First-principles data

Cu₃Na₂O₄ in No. 12
functional: HSE
formation energy: -0.9 eV per atom

NdPd3H4 in C2
functional: r2SCAN+rVV10
volume: 11 Å³ per atom

Al₂FeZnTe₆ in No. 3
functional: r2SCAN+rVV10
largest atomic moment: 3.32 μB
magnetisation: 0.00 T
size of the spin polarisation at Fermi level: 4 %
lead of parallel spins over the best other order: -75 meV per magnetic atom

Pt₃Ta in No. 194, nonmagnetic calculation
functional: r²SCAN
formation energy: -0.7 eV per atom

Zn₄CuNi₄Ta in No. 166
functional: r²SCAN
bulk modulus: 172 GPa

Tc₂OBr₂Cl₄ in No. 12
functional: HSE
theoretical band gap: 1.6 eV

WV₈Ge in No. 38
functional: r²SCAN
theoretical band gap: 0.0 eV

PbTlYb₃Pm₃N₂ in No. 166
functional: r2SCAN+rVV10
shear modulus: 59.2 GPa
Young's modulus: 142 GPa

Ti4MnIn2Ga in Pmmm, (010) surface
functional: r²SCAN
surface energy: 1.6 J/m²

V₄MnO₅ in No. 194
functional: r2SCAN+U
formation energy: -2.0 eV per atom

SrMn2PtTe6 in P-3m1
functional: r²SCAN
remark: the magnetic order is undecided
largest atomic moment: 4.22 μB
magnetisation: 0.33 T
size of the spin polarisation at Fermi level: 80 %
lead of parallel spins over the best other order: 0.0 meV per magnetic atom

Ru₃W in No. 194
functional: r²SCAN
net magnetic moment: 0.0 μB per atom

In₂Cu₃Sb₄ in No. 140
functional: r2SCAN+rVV10
formation energy: 0.2 eV per atom

Al₂Be₃B₃P₃O₁₈ in No. 190
functional: HSE
theoretical least direct gap: 7.82 eV
density: 2.81 g/cm³
energy above competing phases: 69 meV/atom

RuAl₂O₅ in No. 63
functional: r²SCAN
largest atomic moment: 0.89 μB
magnetisation: 0.00 T
lead of parallel spins over the best other order: -120 meV per magnetic atom

MgB₂₆ in No. 118
functional: SCAN
net magnetic moment: 0.0 μB per atom